{"formula": "HfO₄Si", "sg": "Cmmm, #65", "xc": "DFT-PBEsol", "density [g/cm³]": 7.414, "mean distance to the nearest neighbour [Å]": 1.848, "lattice constant b [Å]": 6.501, "lattice constant c [Å]": 2.945, "experimental value": "HfO4Si (hafnon, zircon type, I41/amd): density 7 g/cm³"}
{"formula": "As₄Ga₃In₂N", "sg": "R3m, #160", "xc": "DFT (r2SCAN)", "density [g/cm³]": 5.600, "mean distance to the nearest neighbour [Å]": 2.345, "lattice constant a [Å]": 3.979, "lattice constant c [Å]": 48.82, "mean distance from the N site to its 4 nearest neighbours [Å]": 2.260}
{"formula": "YInGa2O6", "sg": "R3", "xc": "DFT-PBEsol", "density [g/cm³]": 6.301, "mean distance to the nearest neighbour [Å]": 2.038, "lattice constant a [Å]": 5.347, "lattice constant c [Å]": 14.03, "mean distance from the Y site to its 6 nearest neighbours [Å]": 2.264}
{"formula": "NaLaZr2O6", "sg": "Imm2", "xc": "DFT-PBE", "density [g/cm³]": 5.311, "mean distance to the nearest neighbour [Å]": 2.159, "lattice constant a [Å]": 5.850, "lattice constant b [Å]": 8.147, "lattice constant c [Å]": 5.777, "shortest distance from Zr to another atom [Å]": 2.088}
{"formula": "ordered Sn₀.₁₂₅Si₀.₃₇₅Ge₀.₅", "sg": "Pm, #6", "xc": "DFT (r2SCAN)", "density [g/cm³]": 4.463, "mean distance to the nearest neighbour [Å]": 2.422}
{"formula": "Al₆Co₆Ti", "sg": "P6/mmm, #191", "xc": "DFT-PBEsol", "density [g/cm³]": 5.758, "mean distance to the nearest neighbour [Å]": 2.443, "lattice constant a [Å]": 4.857, "lattice constant c [Å]": 7.952, "mean distance from the Al site to its first shell of neighbours [Å]": 2.483}
{"formula": "MoPtNiAl3", "sg": "Amm2", "xc": "DFT (r2SCAN)", "density [g/cm³]": 8.630, "mean distance to the nearest neighbour [Å]": 2.600, "lattice constant a [Å]": 3.465, "lattice constant b [Å]": 3.920, "lattice constant c [Å]": 12.20, "mean distance from the Mo site to its 8 nearest neighbours [Å]": 2.642}
{"formula": "CLi₄STl₂", "sg": "R3̄m, #166", "xc": "DFT-PBE", "density [g/cm³]": 5.460, "mean distance to the nearest neighbour [Å]": 2.502, "lattice constant a [Å]": 3.839, "lattice constant c [Å]": 34.36, "mean distance from the S site to its 8 nearest neighbours [Å]": 2.425}
{"formula": "AlGaInSb₃", "sg": "Cm, #8", "xc": "DFT-PBEsol", "density [g/cm³]": 5.197, "mean distance to the nearest neighbour [Å]": 2.680, "lattice constant a [Å]": 14.68, "lattice constant b [Å]": 4.431, "lattice constant c [Å]": 6.263, "β of the conventional cell [°]": 115.2}
{"formula": "MgSe₃Te₃Zn₅", "sg": "P3m1, #156", "xc": "DFT-PBEsol", "density [g/cm³]": 5.197, "mean distance to the nearest neighbour [Å]": 2.514, "lattice constant a [Å]": 4.158, "lattice constant c [Å]": 20.72, "mean distance from the Mg site to its 4 nearest neighbours [Å]": 2.715}
{"formula": "ClHg₂P", "sg": "R3m, #160", "xc": "DFT-PBE", "density [g/cm³]": 6.425, "mean distance to the nearest neighbour [Å]": 2.581, "lattice constant a [Å]": 4.376, "lattice constant c [Å]": 21.86, "mean distance from the P site to its 4 nearest neighbours [Å]": 2.518}
{"formula": "ScInS2Te", "sg": "Imm2", "xc": "DFT-PBE", "density [g/cm³]": 3.463, "mean distance to the nearest neighbour [Å]": 2.541, "lattice constant a [Å]": 7.671, "lattice constant b [Å]": 7.887, "lattice constant c [Å]": 11.14, "mean distance from the Sc site to its 4 nearest neighbours [Å]": 2.551}
{"formula": "N₄Nb₃Zr", "sg": "C2/m, #12", "xc": "DFT (r2SCAN)", "density [g/cm³]": 7.961, "mean distance to the nearest neighbour [Å]": 2.185, "lattice constant a [Å]": 10.41, "lattice constant b [Å]": 3.124, "lattice constant c [Å]": 5.538, "β of the conventional cell [°]": 99.36}
{"formula": "transjordanite (Ni₂P)", "xc": "DFT-PBEsol", "density [g/cm³]": 7.623, "mean distance to the nearest neighbour [Å]": 2.236, "lattice constant a [Å]": 5.803, "lattice constant c [Å]": 3.325, "mean distance from the Ni site to its first shell of neighbours [Å]": 2.467, "experimental value": "density 7.33 g/cm³ (300 K), a = 5.85, c = 3.37 Å (Fe2P type)"}
{"formula": "Bi₂PbSn", "sg": "R3m, #160", "xc": "PBE+D3(BJ)", "density [g/cm³]": 7.204, "mean distance to the nearest neighbour [Å]": 2.959, "lattice constant a [Å]": 4.569, "lattice constant c [Å]": 28.46, "mean distance from the Bi site to its first shell of neighbours [Å]": 2.991}
{"formula": "A15 V3Ge", "sg": "Pm-3n", "case": "-0.75% uniaxial strain along [001]", "xc": "DFT-PBE", "density [g/cm³]": 6.936, "mean distance to the nearest neighbour [Å]": 2.437, "shortest distance from Ge to its first shell of neighbours [Å]": 2.654, "longest distance from Ge to its first shell of neighbours [Å]": 2.666, "mean transverse strain [%]": 0.280}
{"formula": "Bi₂CaO₄", "sg": "Cmcm, #63", "xc": "DFT-PBE", "density [g/cm³]": 7.747, "mean distance to the nearest neighbour [Å]": 2.367, "lattice constant a [Å]": 3.413, "lattice constant b [Å]": 11.48, "lattice constant c [Å]": 11.42, "shortest distance from Bi to another atom [Å]": 2.313}
{"formula": "CoMn", "sg": "P6̄m2, #187", "xc": "DFT-PBEsol", "density [g/cm³]": 9.429, "mean distance to the nearest neighbour [Å]": 2.405, "lattice constant a [Å]": 2.437, "lattice constant c [Å]": 3.900, "mean distance from the Mn site to its 12 nearest neighbours [Å]": 2.421}
{"formula": "ordered Sr₀.₅Ca₀.₅TiO₃", "sg": "P4/mmm, #123", "xc": "DFT (r2SCAN)", "density [g/cm³]": 4.519, "mean distance to the nearest neighbour [Å]": 2.103, "lattice constant a [Å]": 5.497, "lattice constant c [Å]": 3.884, "mean distance from the Sr site to its 12 nearest neighbours [Å]": 2.756}
{"formula": "Ge₂In₂O₇", "sg": "Fd3̄m, #227", "case": "+3.6% biaxial strain in the (001) plane", "xc": "DFT (r2SCAN)", "density [g/cm³]": 6.633, "mean distance to the nearest neighbour [Å]": 1.977, "shortest distance from In to its first shell of neighbours [Å]": 2.148, "longest distance from In to its first shell of neighbours [Å]": 2.148, "strain normal to the (001) plane [%]": -2.115}
{"formula": "Fe3Co3Cd2C2", "sg": "P4mm", "xc": "DFT-PBEsol", "density [g/cm³]": 8.963, "mean distance to the nearest neighbour [Å]": 2.052, "lattice constant a [Å]": 3.801, "lattice constant c [Å]": 7.607, "mean distance from the Cd site to its 12 nearest neighbours [Å]": 2.688}
{"formula": "Pt", "case": "-1% biaxial strain in the (001) plane", "xc": "DFT-PBE", "density [g/cm³]": 20.86, "mean distance to the nearest neighbour [Å]": 2.777, "shortest distance from Pt to its first shell of neighbours [Å]": 2.777, "longest distance from Pt to its first shell of neighbours [Å]": 2.812, "strain normal to the (001) plane [%]": 1.484, "experimental value": "unstrained Pt (fcc, Fm-3m): density 21.4 g/cm³ (293 K)"}
{"formula": "Heusler Co₂MnSb", "xc": "DFT-PBE", "remark": "doubtful", "density [g/cm³]": 8.981}
{"formula": "Hg₅MgS₆", "sg": "Cm, #8", "xc": "DFT-PBE", "density [g/cm³]": 6.433, "mean distance to the nearest neighbour [Å]": 2.553, "lattice constant a [Å]": 15.52, "lattice constant b [Å]": 4.212, "lattice constant c [Å]": 9.987, "β of the conventional cell [°]": 105.4}